Calculated properties

Task: estimate the rev-vdW-DF2 result for H transfer from adsorbed SiH2CH3 to the Si/Ti-terminated C54-TiSi2(131) surface (unit cell with a < b < c) to give SiHCH3* and H*.
Answer: d_TS(Si-H), breaking bond 2.22 Å, modulus of the imaginary harmonic frequency of the transition structure on a rigid slab 591 cm⁻¹, net adsorbate charge at the transition state from Bader analysis -0.59 e and ΔE_ZPE‡ for the forward reaction -0.08 eV

Q: What does rev-vdW-DF2 give for the reaction SiH(CH3)3* → Si(CH3)3* + H* on Mo(110) precovered with 4.5 N(CH3)2 per nm² (1.12 nm² cell) (remark: the layer rearranges into a higher form than its reference, and a lower one may exist)?
A: The d_TS(Si-H), breaking bond is 1.87 Å, the modulus of the imaginary harmonic frequency of the transition structure on a rigid slab is 439 cm⁻¹, the net adsorbate charge at the transition state from Bader analysis is -0.34 e and the ΔE_ZPE‡ for the forward reaction is -0.03 eV.

Q: What does rev-vdW-DF2 give for the reaction SiH3Cl* → SiH2Cl* + H* on Si-terminated tetragonal WSi2(112) precovered with 8.0 Cl per nm² (1.24 nm² cell) (remark: the layer has a lower arrangement that the search missed; the surface itself rearranges; the layer rearranges into a higher form than its reference, and a lower one may exist; may include a further rebuilding of the surface)?
A: The d_TS(Si-H), breaking bond is 2.12 Å, the modulus of the imaginary harmonic frequency of the transition structure on a rigid slab is 286 cm⁻¹, the net adsorbate charge at the transition state from Bader analysis is -0.25 e and the ΔE_ZPE‡ for the forward reaction is -0.07 eV.

Q: What does rev-vdW-DF2 give for the reaction Si2H6* → SiH3SiH2* + H* on Si-terminated CoSi2(111) precovered with 1.3 iPr-amd per nm² (1.49 nm² cell, iPr-amd: N,N'-diisopropylacetamidinate)?
A: The d_TS(Si-H), breaking bond is 1.55 Å, the modulus of the imaginary harmonic frequency of the transition structure on a rigid slab is 142 cm⁻¹, the net adsorbate charge at the transition state from Bader analysis is -0.08 e and the ΔE_ZPE‡ for the forward reaction is -0.05 eV.

Q: What does rev-vdW-DF2 give for SiH2Cl2* → SiHCl2* + H* on F-precovered, Si-terminated Mo3Si(110) (14.8 F/nm²) (in-plane cell area 1.35 nm²) (remark: the layer has a lower arrangement that the search missed; the surface itself rearranges; counts from the reactant's rearranged layer; may include a further rebuilding of the surface)?
A: The d_TS(Si-H), breaking bond is 2.72 Å, the modulus of the imaginary harmonic frequency of the transition structure on a rigid slab is 366 cm⁻¹, the net adsorbate charge at the transition state from Bader analysis is -0.31 e and the ΔE_ZPE‡ for the forward reaction is -0.04 eV.

Task: estimate the rev-vdW-DF2 result for the reaction Si3H8* → SiH3SiH2SiH2* + H* on Si-terminated PtSi(011) (axes b < a < c) precovered with 6.3 Cl per nm² (1.58 nm² cell) (remark: the surface itself rearranges).
Answer: d_TS(Si-H), breaking bond 2.04 Å, modulus of the imaginary harmonic frequency of the transition structure on a rigid slab 536 cm⁻¹, net adsorbate charge at the transition state from Bader analysis 0.39 e and ΔE_ZPE‡ for the forward reaction -0.04 eV

Q: What does rev-vdW-DF2 give for SiH3CH3* dissociation to SiH2CH3* + H* on the (10-12) face of Si-terminated NbSi2 carrying 3.9 N(CH3)2 per nm² (in-plane cell area 1.53 nm²) (remark: the layer rearranges into a higher form than its reference, and a lower one may exist)?
A: The d_TS(Si-H), breaking bond is 2.05 Å, the modulus of the imaginary harmonic frequency of the transition structure on a rigid slab is 493 cm⁻¹, the net adsorbate charge at the transition state from Bader analysis is -0.64 e and the ΔE_ZPE‡ for the forward reaction is -0.09 eV.

Q: What does rev-vdW-DF2 give for the reaction SiH2I2* → SiHI2* + H* on Si-terminated NiSi2(111) precovered with 1.7 PF3 per nm² (1.15 nm² cell)?
A: The d_TS(Si-H), breaking bond is 1.67 Å, the modulus of the imaginary harmonic frequency of the transition structure on a rigid slab is 378 cm⁻¹, the net adsorbate charge at the transition state from Bader analysis is -0.21 e and the ΔE_ZPE‡ for the forward reaction is -0.09 eV.

Task: estimate the rev-vdW-DF2 result for the surface reaction SiH4(ads) → SiH3(ads) + H(ads) on Co/Si-terminated CoSi(100) initially covered with CO at 3.4 per nm² (in-plane cell area 1.17 nm²).
Answer: d_TS(Si-H), breaking bond 2.50 Å, modulus of the imaginary harmonic frequency of the transition structure on a rigid slab 389 cm⁻¹, net adsorbate charge at the transition state from Bader analysis -0.20 e and ΔE_ZPE‡ for the forward reaction -0.08 eV